r2SCAN predicts that Cd on Zn's site in Zn2SnO4 [P4122] (on the 4c site with 4 O neighbours at a mean 1.99 Å) has a Bader charge of the Cd atom in charge state 0 of 1.30 e.